Simulation summary

crystal & method & remark & adatom–Cu bond length (shortest) at the most stable site [Å] & vertical distance above the outermost atom of the clean surface, at the minimum-energy site [Å] & net Bader charge at the lowest-energy adsorption site [e] & abs(μ_spin) on the adatom (Hirshfeld, lowest site) [Bohr magnetons] \\
\hline
isolated Cu adatom on Cu(100) with in-surface Cr at a concentration of 1/4 ML & DFT (PBEsol) & the added element's arrangement is assumed & 2.36 & 1.44 & -0.12 & 0.11 \\